DFT results

| Formula | Symmetry | Case | Theory | Remark | Result |
|---|---|---|---|---|---|
| ScAuGa | No. 189 | - | optPBE-vdW | - | mean density of states in a window of roughly ±0.2 eV centred on EF 0.301 states/eV per atom |
| K5FeO4 | Pmmn | - | PBE+U | - | V/N 21 Å³/atom |
| Mo₂RhCo | No. 123 | - | HSE | doubtful: it includes the strain energy of another functional's geometry | E_form 0.1 eV atom⁻¹ |
| PdNiGe2 | P21/m | - | DFT-LDA | - | mean density of states in a window of roughly ±0.2 eV centred on EF 0.345 states/eV per atom |
| In5AlP4As2 | P3m1 | - | HSE | - | lattice parameter a 4.169 Å; length of lattice vector c 20.46 Å; ρ_calc 4.718 g/cc; average nearest-neighbor distance 2.526 Å; shortest center-to-vertex distance in the In coordination polyhedron 2.549 Å; maximum first-shell bond length around indium 2.632 Å |
| Fe₃N₈ | No. 166 | 120° spin structure | HSE | - | calculated VBM–CBM gap 0.0 eV |
| Ti₂CrCN₂ | No. 42 | under 4 GPa | GGA-PBEsol | - | mean density of states in a window of roughly ±0.4 eV centred on EF 0.346 states/eV per atom; largest local magnetic moment (spin contribution) 1.826 μ_B |
| Nb₆MoPd | No. 47 | - | PET-OMAD-S (machine-learned potential) | - | energy difference ΔE with respect to the I4/mmm ordered configuration -32.44 meV per atom |